Simulation summary

Formula  Space group  Case  Method  Remark  Result
insertion channel of the gas-phase SiCl2 + SiH2I2 reaction leading to SiHCl2SiHI2  -  -  r2SCAN-D4//ωB97X-D3(BJ)  -  reaction enthalpy at 298 K -157.7 kJ/mol
gas-phase reaction TeH(nPr) → TeH + nPr  -  -  a collision-limit estimate on ωB97M-V//PBE0-D3(BJ)  not checked against measurements; spin-orbit coupling is treated only roughly  log10 of an upper bound on the high-pressure rate constant in s⁻¹ (200 °C) -5.1; log10 of an upper bound on the high-pressure rate constant in s⁻¹ (300 °C) -1.1; log10 of an upper bound on the high-pressure rate constant in s⁻¹ (400 °C) 1.7
amorphous form of Ga2O3  -  O atom (bonded to 3 Ga; 2.89 Å from the defect) at an O vacancy (charge +2; the missing O was bonded to 3 Ga; nearest metals Ga at 2.0 Å, Ga at 2.1 Å, Ga at 2.7 Å, Ga at 3.0 Å and Ga at 3.0 Å)  HSE06 on r2SCAN geometries  such values missed their lab check; a learned potential made the glass; the sign means little, as η is near 1  quadrupole coupling C_Q of ¹⁷O -3.70 MHz
W substituting for Co at the Σ11 (113)[1-10] symmetric tilt grain boundary in fluorite CoSi2  -  1.07 solute atoms per nm²  DFT (r2SCAN)  -  shortest W-Si distance 2.48 Å; shortest W-Co distance 2.76 Å; expansion normal to the boundary, relative to the clean one 0.07 Å
borophosphosilicate glass with three B and two P to 14 Si (modelled as Si28B6P4O75)  -  one Cl2 molecule, at one cell's lowest site, centred 3 Å from the nearest atom of the undisturbed glass, closest contact Cl to O 2.94 Å  r2SCAN on r2SCAN+rVV10 geometries  not checked against measurements; the glass is a bond-switching model  solution energy (from the free gas, negative if bound) -0.19 eV
Ru  P63/mmc  free-standing 0.94 nm diameter [10-10] nanowire, 24 atoms per repeat  RPBE on rescaled r2SCAN geometries  functionals differ widely on its moments  density of states at the Fermi level 1.58 states/(eV atom)
gaseous W(tBu)F5  -  name: (tert-butyl)pentafluorotungsten  ωB97M-V//ωB97X-D3(BJ)  -  change in the cation's energy on relaxing from the neutral's geometry (the cation is in loosely held pieces) -2.20 eV; change in the anion's energy on relaxing from the neutral's geometry -0.46 eV
gas-phase reaction Rh(cod)Cp → Rh(cyclo[CH2CH2CHCHCH2CHCHCH])Cp + H  -  cod: 1,5-cyclooctadiene  optB88-vdW//PBE0-D3(BJ)  not checked against measurements  reaction enthalpy at 298 K 355.4 kJ/mol
gaseous IrCl2(OH)⁻  -  doublet, anion of: dichloro(hydroxo)iridium  ωB97M-V//ωB97X-D3(BJ)  -  electronic energy of the quartet relative to the doublet 0.39 eV
gas-phase reaction Mo(CO)5 + Si(NH2)4 → MoH(NHSi(NH2)3)(CO)5  -  second reactant: a molecular model of an amino group; surface modeled: silicon nitride  ωB97M-V//ωB97X-D3(BJ)  not checked against measurements; the pair has a much lower bound form, so the molecule may stay on the site instead; the product's new H bridges the metal and a ligand's carbon  reaction enthalpy at 298 K 54.7 kJ/mol; Gibbs energy of reaction at 100 °C and 1 bar 116.4 kJ/mol; Gibbs energy of reaction at 200 °C and 1 bar 133.8 kJ/mol; Gibbs energy of reaction at 300 °C and 1 bar 151.1 kJ/mol; Gibbs energy of reaction at 400 °C and 1 bar 168.3 kJ/mol
the gas-phase dissociative electron attachment e⁻ + GeH2Br2 → GeHBr2 + H⁻  -  -  B2GP-PLYP-D3(BJ)//ωB97X-D3(BJ)  not checked against measurements  thermochemical threshold energy at 0 K 2.75 eV
reaction SiCl2SiCl3* → SiCl3* + SiCl2* on Si-terminated tetragonal MoSi2(112) precovered with 7.3 N per nm²  -  1.24 nm² cell  r2SCAN+rVV10//rev-vdW-DF2  not checked against measurements; the surface itself rearranges; the layer rearranges into a lower form than its reference; the layer has a lower arrangement that the search missed; may include a further rebuilding of the surface  reaction energy (each species adsorbed separately) 0.04 eV